Simulation summary

Sc2Ag2Al (Cmmm) was studied in PBEsol, where its average DOS within approximately ±0.2 eV of the Fermi level equals 0.865 states/eV per atom. Within rev-vdW-DF2, Nb2V2S5Te3 (Pm) is found to have an average DOS within approximately ±0.4 eV of the Fermi level of 0.704 states/eV per atom, a spin polarization P close to the Fermi level of -6.16 % and a largest atomic spin magnetic moment of 0.806 Bohr magnetons. A (11-20) film of Sc2SnN (about 10 Å thick (on the ordered crystal's own axes), with Y for the outermost Sc) was studied in vdW-DF3-opt2, where its calculated band-gap energy equals 0.00 eV. A V_Au^0 center in Pt4AuCu (P4/mmm) (24-atom supercell, elemental reference states) was studied in r2SCAN+SOC (remark: doubtful: it includes the strain energy of another functional's geometry), where its energy of formation equals 0.87 eV. ordered Hf0.75Ti0.25Mo2 (P-4m2) was studied in r²SCAN, where its volume equals 17.7 A^3/atom. A Cu_i^0 center in BaInVF6 (P3m1) (27-atom supercell, elemental reference states) was studied in HSE06 (remark: doubtful: it includes the strain energy of another functional's geometry), where its energy of formation equals 2.86 eV. Within r²SCAN, AlP(001) surface (P42/mnm) (11.7 Å thick film) is found to have a calculated E_g^dir of 2.233 eV. In experiments on bulk AlP (F-43m), the smallest direct gap is 3.62 eV. Within r2SCAN+rVV10+SOC, Si3CGe2 (C2221) is found to have a calculated largest E_g near the Fermi energy of 0.538 eV and a calculated energy separation between the highest filled and lowest empty states of 0.538 eV. Sr2AuIn7 (Cmm2) was studied in r²SCAN, where its average DOS within approximately ±0.4 eV of the Fermi level equals 0.286 states/eV per atom. Ni6SnTeSe(100) surface (I4mm) (7.4 Å thick film) was studied in r²SCAN, where its work function Φ equals 4.56 eV. Within r²SCAN, TaW2Mo8(110) surface (C2/m) (12.4 Å thick film) is found to have a specific surface energy of 3.41 J m-2. Within PBEsol+D3, AuSnSb2 (Cmmm) is found to have an average DOS within approximately ±0.2 eV of the Fermi level of 0.464 states/eV per atom and an average Fermi velocity of 9.176 10⁵ m/s. Within r²SCAN, YFe4Sn6(001) surface (I-42m) (4.7 Å thick film) is found to have a specific surface energy of 0.79 J m-2. Within rSCAN, a Sc_Pt center in 1T-PtS2 (substituted fraction x = 1/9) (remark: doubtful: it includes the strain energy of another functional's geometry) is found to have a ΔE_sub of -2.93 eV. Within HSE06, a slab model of the (0001) surface of Co2Se3 (~10 Å thick) (remark: doubtful: the cell's symmetry or starting geometry may have kept it from a lower structure) is found to have a calculated band-gap energy of 0.44 eV. CuAg3Hg2Si2Se4Te4 (C2) was studied in r²SCAN, where its average bond length from Cu to its 4 closest atoms equals 2.497 angstrom and its average bond length from Ag to its 4 closest atoms equals 2.758 angstrom. scheelite-type RbO4I(001) surface (6.5 Å thick film) was studied in r²SCAN, where its specific surface energy equals 0.18 J m-2. Within HSE06, Zr2CoGe2(010) surface (C2/m) (7.9 Å thick film) is found to have an average DOS within approximately ±0.2 eV of the Fermi level of 0.520 states/eV per atom. LiCdBO3(001) surface (P-1) (16.5 Å thick film) was studied in HSE06, where its average distance from each atom to its closest neighbor equals 1.592 angstrom, its film thickness (nucleus to nucleus) equals 14.57 angstrom and its minimum interatomic distance equals 1.363 angstrom. Within r2SCAN+rVV10, a Mn_Sc center in wolframite-type ScNbO4 (substituted fraction x = 1/4) is found to have a total spin magnetic moment of the cell of 4 Bohr magnetons and a largest atomic spin magnetic moment of 3.441 Bohr magnetons. Within r²SCAN, a V_Cu^0 center in PdAu3Cu2In3 (P-62m) (simulation box of 27 atoms) is found to have an average outward breathing displacement of the defect's nearest neighbours of -0.024 angstrom and a maximum host-atom displacement Δr_max of 0.355 angstrom. Within PBEsol, a V_Mo^0 center in HfTiMoNi (F-43m) (simulation box of 32 atoms) is found to have an average DOS within approximately ±0.4 eV of the Fermi level of 0.729 states/eV per atom. Within MS-B86bl, fcc Ir is found to have an average DOS within approximately ±0.4 eV of the Fermi level of 0.888 states/eV per atom. ordered SrMg0.5Zn0.5 (P4/mmm) was studied in HSE06, where its bulk modulus B_0 equals 21 GPa.